{"compound": "(0001̄) face of 4H-SiC terminated by hydrogen", "system": "neutral Ga atom on Si's site, 0.98 nm² cell", "method": "HSE06-D3(BJ)//r²SCAN+rVV10", "remark": "r2SCAN+rVV10 missed its lab check; a state is metallic, and so sensitive to the k-mesh; its electronic state is in doubt", "segregation energy from the sixth atomic layer to the second atomic layer (negative if favourable) [eV]": 0.09, "segregation energy from the sixth atomic layer to the fourth atomic layer (negative if favourable) [eV]": 0.02}
{"compound": "hydrogen-covered GaN(0001)", "system": "neutral O atom on N's site, H on three top atoms in four, 1.05 nm² cell", "method": "RPBE//r²SCAN+rVV10", "remark": "r2SCAN+rVV10 missed its lab check; the polar slab has an unscreened field; the reference has a trapped carrier, so it depends on that one's depth", "segregation energy from the sixth atomic layer to the second atomic layer (negative if favourable) [eV]": -0.83, "segregation energy from the sixth atomic layer to the fourth atomic layer (negative if favourable) [eV]": -0.30}
{"compound": "hydrogen-covered GaN(0001̄)", "system": "neutral Al atom on Ga's site, H on three top atoms in four, 1.05 nm² cell", "method": "r²SCAN+rVV10", "remark": "this method missed its lab check", "segregation energy from the sixth atomic layer to the second atomic layer (negative if favourable) [eV]": -0.03, "segregation energy from the sixth atomic layer to the fourth atomic layer (negative if favourable) [eV]": 0.00}
{"compound": "(0001) face of 4H-SiC terminated by hydrogen", "system": "neutral P atom on C's site, 0.98 nm² cell", "method": "rev-vdW-DF2//r²SCAN+rVV10", "remark": "r2SCAN+rVV10 missed its lab check; a state is metallic, and so sensitive to the k-mesh", "segregation energy from the sixth atomic layer to the second atomic layer (negative if favourable) [eV]": -0.55, "segregation energy from the sixth atomic layer to the fourth atomic layer (negative if favourable) [eV]": -0.11}
{"compound": "H/Si(110)", "system": "neutral S atom on Si's site, 1.25 nm² cell", "method": "rev-vdW-DF2//r²SCAN+rVV10", "remark": "r2SCAN+rVV10 missed its lab check", "segregation energy from the sixth atomic layer to the second atomic layer (negative if favourable) [eV]": 0.14, "segregation energy from the sixth atomic layer to the third atomic layer (negative if favourable) [eV]": 0.06, "segregation energy from the sixth atomic layer to the fourth atomic layer (negative if favourable) [eV]": 0.00, "segregation energy from the sixth atomic layer to the top atomic layer, with that site's H gone to the gas as ½ H2 (negative if favourable) [eV]": -1.08}
{"compound": "clean (2×2)-reconstructed InN(0001) with indium adatoms", "system": "neutral O atom on N's site, 1.30 nm² cell", "method": "RPBE//r²SCAN+rVV10", "remark": "r2SCAN+rVV10 missed its lab check; the polar slab has an unscreened field", "segregation energy from the sixth atomic layer to the second atomic layer (negative if favourable) [eV]": -0.63, "segregation energy from the sixth atomic layer to the fourth atomic layer (negative if favourable) [eV]": -0.07}
{"compound": "hydrogen-terminated 4H-SiC(0001) surface", "system": "neutral S atom on C's site, 0.98 nm² cell", "method": "RPBE//r²SCAN+rVV10", "remark": "r2SCAN+rVV10 missed its lab check", "segregation energy from the sixth atomic layer to the second atomic layer (negative if favourable) [eV]": -0.58, "segregation energy from the sixth atomic layer to the fourth atomic layer (negative if favourable) [eV]": -0.14}
{"compound": "clean (2×2)-reconstructed GaN(0001) with gallium adatoms", "system": "neutral P atom on N's site, 1.05 nm² cell", "method": "RPBE//r²SCAN+rVV10", "remark": "r2SCAN+rVV10 missed its lab check", "segregation energy from the sixth atomic layer to the second atomic layer (negative if favourable) [eV]": -1.15}
{"compound": "adsorbate-free GaN(101̄0)", "system": "neutral Ca atom on Ga's site, 1.32 nm² cell", "method": "HSE06-D3(BJ)//r²SCAN+rVV10", "remark": "r2SCAN+rVV10 missed its lab check", "segregation energy from the sixth atomic layer to the second atomic layer (negative if favourable) [eV]": -0.50, "segregation energy from the sixth atomic layer to the third atomic layer (negative if favourable) [eV]": -0.66, "segregation energy from the sixth atomic layer to the fourth atomic layer (negative if favourable) [eV]": -0.59}
{"compound": "clean (2×2)-reconstructed GaAs(111)B surface", "system": "neutral Al atom on Ga's site, 1.66 nm² cell", "method": "rev-vdW-DF2//r²SCAN+rVV10", "remark": "r2SCAN+rVV10 missed its lab check", "segregation energy from the sixth atomic layer to the second atomic layer (negative if favourable) [eV]": 0.02, "segregation energy from the sixth atomic layer to the fourth atomic layer (negative if favourable) [eV]": 0.00}
{"compound": "clean (2×2)-reconstructed GaAs(111)B surface", "system": "neutral Zn atom on Ga's site, 1.66 nm² cell", "method": "r²SCAN+rVV10", "remark": "this method missed its lab check; may include the trapping of the dopant's carrier", "segregation energy from the sixth atomic layer to the second atomic layer (negative if favourable) [eV]": 0.12, "segregation energy from the sixth atomic layer to the fourth atomic layer (negative if favourable) [eV]": -0.01}
{"compound": "(0001̄) face of 4H-SiC terminated by hydrogen", "system": "neutral N atom on Si's site, 0.98 nm² cell", "method": "HSE06-D3(BJ)//r²SCAN+rVV10", "remark": "r2SCAN+rVV10 missed its lab check; includes a rearrangement of the surface; the dopant has lost some of that site's bonds", "segregation energy from the sixth atomic layer to the second atomic layer (negative if favourable) [eV]": -1.06, "segregation energy from the sixth atomic layer to the fourth atomic layer (negative if favourable) [eV]": -0.12}
{"compound": "(0001̄) face of 4H-SiC terminated by hydrogen", "system": "neutral Sn atom on Si's site, 0.98 nm² cell", "method": "HSE06-D3(BJ)//r²SCAN+rVV10", "remark": "r2SCAN+rVV10 missed its lab check", "segregation energy from the sixth atomic layer to the second atomic layer (negative if favourable) [eV]": -0.16, "segregation energy from the sixth atomic layer to the fourth atomic layer (negative if favourable) [eV]": 0.01}
{"compound": "clean (2×2)-reconstructed InN(0001) with indium adatoms", "system": "neutral C atom on N's site, 1.30 nm² cell", "method": "r²SCAN+rVV10", "remark": "this method missed its lab check; the polar slab has an unscreened field", "segregation energy from the sixth atomic layer to the second atomic layer (negative if favourable) [eV]": -0.65}
{"compound": "hydrogen-terminated 4H-SiC(0001) surface", "system": "neutral B atom on C's site, 0.98 nm² cell", "method": "rev-vdW-DF2//r²SCAN+rVV10", "remark": "r2SCAN+rVV10 missed its lab check", "segregation energy from the sixth atomic layer to the second atomic layer (negative if favourable) [eV]": -0.02, "segregation energy from the sixth atomic layer to the fourth atomic layer (negative if favourable) [eV]": 0.05}